PET-MAD-S 1.6 (machine-learned potential) predicts that Cu3VS3Se (R3m) has an energy of formation of -0.70 eV/atom.
PBEsol predicts that BaCu2InSn (I-4m2, #119) has an energy of formation of -0.24 eV/atom.
PBEsol predicts that In4PAsSb2 (P-4m2, #115) has an energy of formation of -0.09 eV/atom.
optB88-vdW predicts that NiCu2Zn (Fm-3m, #225) has an energy of formation of -0.08 eV/atom.
rev-vdW-DF2 predicts that MgGa2TeSe3 (P1, #1) (remark: doubtful: it includes the strain energy of another functional's geometry) has an energy of formation of -0.69 eV/atom.
r2SCAN+rVV10 predicts that HgZnS2 (Cm, #8) has an energy of formation of -0.63 eV/atom.
SCAN+rVV10 gives PtZn3 (P4/mmm, #123) an energy of formation of -0.27 eV/atom.
LDA gives TiVN (P4/nmm) an energy of formation of -1.50 eV/atom.
r2SCAN+SOC gives AlB4P5 (R3m, #160) an energy of formation of -0.35 eV/atom.
LDA gives MgCu2GeSe4 (I-42m, #121) an energy of formation of -0.47 eV/atom.
SevenNet-l3i5 (machine-learned potential) gives Ti2MnVPt4 (Cmmm, #65) an energy of formation of -0.74 eV/atom.
MS2 predicts that ScZr2Al (P4/mmm, #123) (remark: doubtful: it includes the strain energy of another functional's geometry) has an energy of formation of -0.27 eV/atom.
LDA predicts that NaCa2AgBr6 (R3) has an energy of formation of -1.86 eV/atom.
vdW-DF3-opt1 predicts that BaB2SiS6 (P1, #1) has an energy of formation of -1.06 eV/atom.
SCAN predicts that TiC (P-6m2, #187) has an energy of formation of -0.29 eV/atom. Measurements on TiC (B1, Fm-3m) find a formation enthalpy of -43.9 kcal/mol (298 K).
PET-OMat-S (machine-learned potential) predicts that BaSi2 (P63/mmc) has an energy of formation of -0.34 eV/atom. In experiments on BaSi2 (Pnma), the formation enthalpy is -36.6 kcal/mol (298 K).
rVV10 predicts that AlScIn2N4 (Cmmm, #65) (remark: doubtful: it includes the strain energy of another functional's geometry) has an energy of formation of -0.54 eV/atom.
r²SCAN gives PdGa2F6 (Fm-3m, #225) an energy of formation of -1.53 eV/atom.
r2SCAN-L gives Al2GaB6 (R-3m) an energy of formation of 0.15 eV/atom.
r2SCAN-L gives SrAg2GaGe (Imm2, #44) (remark: doubtful: it includes the strain energy of another functional's geometry) an energy of formation of -0.31 eV/atom.
PET-OMat-S+D3(BJ) (machine-learned potential) predicts that Co4P4Se3S (R3, #146) has an energy of formation of -0.58 eV/atom.
r²SCAN predicts that PtZn2Si (P63/mmc) has an energy of formation of -0.35 eV/atom.
LDA+SOC predicts that TaTiMo2Si4 (Pm, #6) (remark: doubtful: it includes the strain energy of another functional's geometry) has an energy of formation of -0.49 eV/atom.
r2SCAN+rVV10 predicts that Ta2TiRh9 (P-3m1, #164) has an energy of formation of -0.67 eV/atom.
HSE06 gives In3Al2Sb5 (Cm, #8) an energy of formation of -0.25 eV/atom.
vdW-DF predicts that Pb2MgSSe2 (Imm2, #44) has an energy of formation of -0.94 eV/atom.
PET-OMat-S (machine-learned potential) gives In4AlAsN2Sb2 (Cm) an energy of formation of -0.01 eV/atom.
PBEsol predicts that BaAlF6 (Fm-3m) has an energy of formation of -3.15 eV/atom.
LDA predicts that CaGa2S4 (Cccm) (remark: doubtful: it includes the strain energy of another functional's geometry) has an energy of formation of -1.23 eV/atom.
r2SCAN+rVV10 predicts that InAlTeS2 (Cm) has an energy of formation of -0.73 eV/atom.
PBEsol predicts that HfNb3Ga2N2 (P3m1, #156) has an energy of formation of -0.91 eV/atom.
r2SCAN+D3(BJ)-ATM gives Al4Te3S (Cm, #8) an energy of formation of -0.55 eV/atom.